Compound, System, Theory, Remark, Mean nearest-neighbor distance of Si [Å], Shortest nearest-neighbor distance of Si [Å], Longest nearest-neighbor distance of Si [Å], Displacement of Si from the lattice site [Å], Mean nearest-neighbor distance of the replaced atom in the undoped host [Å]
rutile GeO2 (P42/mnm) with a 4.17% Si fraction on the Ge sublattice (1.5×10²¹ cm⁻³), "periodic array of neutral dopants, at the undoped r2SCAN lattice, site symmetry mmm", r2SCAN, not checked against measurements, 1.810, 1.794, 1.843, 0.00, 1.888